Computed values

r2SCAN run on amorphous Ga-Zn-O with Ga:Zn = 5:1, O atom (neighbours Ga at 1.86 Å (which has 3 O), Ga at 1.91 Å (5 O), Ga at 1.96 Å (5 O); 2.92 Å from the defect) at interstitial H (charge -1; as H on metal; nearest metals Ga at 1.5 Å, Ga at 2.5 Å, Ga at 2.8 Å, Ga at 2.9 Å and Ga at 2.9 Å) (remark: such values missed their lab check; a learned potential made the glass; usually not the lowest form at this charge; includes a lasting rearrangement of the glass; the sign means little, as η is near 1) finished: ¹⁷O C_Q = -4.11 MHz, asymmetry parameter of the nuclear quadrupole interaction = 0.98
LAK on r2SCAN geometries run on amorphous In-Ga-O with In:Ga = 1:2, O atom (bonded to 3 Ga at 1.82 to 2.06 Å), defect-free, melt-quenched sample 6 (remark: such values missed their lab check; a learned potential made the glass; the sign means little, as η is near 1) finished: ¹⁷O C_Q = -4.61 MHz
HSE06 on r2SCAN geometries run on amorphous In-Ga-Zn oxide (In:Ga:Zn = 2:1:2), O atom (bonded to 1 In, 1 Ga and 1 Zn; to 2 In, 1 Ga and 1 Zn without the defect; 3.30 Å from the defect) at interstitial H (charge -1; as a hydroxyl; nearest metals Zn at 2.3 Å, Zn at 2.4 Å, In at 2.4 Å, Zn at 2.5 Å and Ga at 3.3 Å) (remark: such values missed their lab check; a learned potential made the glass; it may ionize in a larger cell; metals trap two of the electrons, and in HSE06 such forms are almost never as stable as charge +1) finished: ¹⁷O C_Q = 2.89 MHz
LAK on r2SCAN geometries run on non-crystalline In–Ga–Zn oxide with [In]:[Ga]:[Zn] = 2:3:1, O atom (bonded to 2 In and 1 Ga at 1.89 to 2.19 Å), defect-free, melt-quenched sample 6 (remark: such values missed their lab check; a learned potential made the glass) finished: ¹⁷O C_Q = -3.53 MHz
LAK on r2SCAN geometries run on non-crystalline In–Ga–Zn oxide with [In]:[Ga]:[Zn] = 3:1:1, O atom (bonded to 3 In and 1 Zn at 1.95 to 2.32 Å), defect-free, melt-quenched sample 5 (remark: such values missed their lab check; a learned potential made the glass) finished: ¹⁷O C_Q = 2.71 MHz
r2SCAN run on amorphous In-Zn-O with In:Zn = 5:1, O atom (bonded to 3 In; 3.21 Å from the defect) at an O vacancy (charge 0; the missing O was bonded to 3 In and 1 Zn; nearest metals In at 2.0 Å, In at 2.2 Å, In at 2.5 Å, Zn at 3.3 Å and In at 3.5 Å) (remark: such values missed their lab check; a learned potential made the glass; it may ionize in a larger cell) finished: ¹⁷O C_Q = 5.39 MHz, asymmetry parameter of the nuclear quadrupole interaction = 0.25
r2SCAN run on InGaZnO4 (amorphous, quench rate = 270 K/ps), O atom (bonded to 2 Ga and 1 Zn; 3.62 Å from the defect) at an O vacancy with one H 3.5 Å away (charge -1; as H on metal; the missing O was bonded to 1 In and 3 Zn; the metals nearest to the vacant site are In at 1.6 Å, In at 1.8 Å, Zn at 2.0 Å, Zn at 3.6 Å and In at 3.9 Å) (remark: such values missed their lab check; a learned potential made the glass; metals trap two of the electrons, and in HSE06 such forms are almost never as stable as charge +1; includes a lasting rearrangement of the glass) finished: ¹⁷O C_Q = 3.73 MHz, asymmetry parameter of the nuclear quadrupole interaction = 0.77
r2SCAN run on amorphous In-Zn-O with In:Zn = 2:1, O atom (bonded to 1 In and 2 Zn; 3.26 Å from the defect) at interstitial H (charge +1; as a hydroxyl; nearest metals Zn at 2.4 Å, In at 2.6 Å, Zn at 2.8 Å, In at 2.9 Å and In at 2.9 Å) (remark: such values missed their lab check; a learned potential made the glass) finished: ¹⁷O C_Q = -1.88 MHz, asymmetry parameter of the nuclear quadrupole interaction = 0.76
LAK on r2SCAN geometries run on amorphous In-Ga-O with In:Ga = 1:1, O atom (bonded to 3 Ga; 3.98 Å from the defect) at interstitial H (charge -1; as H on metal; nearest metals Ga at 1.5 Å, Ga at 1.7 Å, Ga at 2.9 Å, In at 3.0 Å and In at 3.3 Å) (remark: such values missed their lab check; a learned potential made the glass; usually not the lowest form at this charge) finished: ¹⁷O C_Q = 4.29 MHz
LAK on r2SCAN geometries run on amorphous In-Zn oxide (In:Zn = 1:3), O atom (bonded to 1 In and 3 Zn; to 1 In and 2 Zn without the defect; 3.52 Å from the defect) at interstitial H (charge -1; as a hydroxyl; nearest metals Zn at 2.2 Å, Zn at 2.4 Å, Zn at 2.5 Å, Zn at 2.5 Å and Zn at 2.6 Å) (remark: such values missed their lab check; a learned potential made the glass; it may ionize in a larger cell; metals trap two of the electrons, and in HSE06 such forms are almost never as stable as charge +1) finished: ¹⁷O C_Q = -2.43 MHz
r2SCAN run on amorphous In-Ga-Zn oxide (In:Ga:Zn = 1:3:6), O atom (bonded to 1 Ga and 3 Zn; 3.73 Å from the defect) at an O vacancy (charge +2; the missing O was bonded to 1 Ga and 3 Zn; nearest metals Zn at 2.2 Å, Ga at 2.3 Å, Zn at 2.5 Å, Zn at 2.6 Å and Ga at 3.1 Å) (remark: such values missed their lab check; a learned potential made the glass; includes a lasting rearrangement of the glass) finished: ¹⁷O C_Q = 2.35 MHz, asymmetry parameter of the nuclear quadrupole interaction = 0.86
LAK on r2SCAN geometries run on amorphous In-Ga-O with In:Ga = 2:1, O atom (bonded to 2 In and 1 Ga at 1.86 to 2.17 Å), defect-free, melt-quenched sample 3 (remark: such values missed their lab check; a learned potential made the glass) finished: ¹⁷O C_Q = -4.20 MHz
LAK on r2SCAN geometries run on non-crystalline In–Ga–Zn oxide with [In]:[Ga]:[Zn] = 1:4:1, O atom (bonded to 2 Ga and 1 Zn; 2.65 Å from the defect) at an O vacancy (charge 0; the missing O was bonded to 2 Ga and 1 Zn; nearest metals Ga at 1.5 Å, Ga at 1.6 Å, Zn at 2.7 Å, Ga at 3.0 Å and Ga at 3.5 Å) (remark: such values missed their lab check; a learned potential made the glass) finished: ¹⁷O C_Q = 5.28 MHz
LAK on r2SCAN geometries run on amorphous Ga-Zn-O with Ga:Zn = 1:1, O atom (bonded to 3 Ga; 2.69 Å from the defect) at an O vacancy with one H 2.5 Å away (charge -1; as H on metal; the missing O was bonded to 1 Ga and 2 Zn; the metals nearest to the vacant site are Ga at 1.6 Å, Zn at 1.7 Å, Zn at 2.2 Å, Ga at 2.9 Å and Ga at 3.3 Å) (remark: such values missed their lab check; a learned potential made the glass; metals trap two of the electrons) finished: ¹⁷O C_Q = 4.53 MHz
HSE06 on r2SCAN geometries run on amorphous In-Ga-O with In:Ga = 3:1, O atom (bonded to 1 In and 2 Ga; 3.87 Å from the defect) at an O vacancy with one H 3.6 Å away (charge -1; as H on metal; the missing O was bonded to 3 In and 1 Ga; the metals nearest to the vacant site are Ga at 1.3 Å, In at 1.7 Å, In at 2.6 Å, In at 2.6 Å and In at 3.7 Å) (remark: such values missed their lab check; a learned potential made the glass; metals trap two of the electrons, and in HSE06 such forms are almost never as stable as charge +1) finished: ¹⁷O C_Q = 6.03 MHz
HSE06 on r2SCAN geometries run on amorphous Ga-Zn oxide (Ga:Zn = 1:5), O atom (bonded to 1 Ga and 3 Zn; 3.50 Å from the defect) at interstitial H (charge -1; as a hydroxyl; nearest metals Zn at 2.2 Å, Zn at 2.3 Å, Zn at 2.3 Å, Zn at 2.4 Å and Zn at 2.5 Å) (remark: such values missed their lab check; a learned potential made the glass; it may ionize in a larger cell; metals trap two of the electrons, and in HSE06 such forms are almost never as stable as charge +1) finished: ¹⁷O C_Q = -2.43 MHz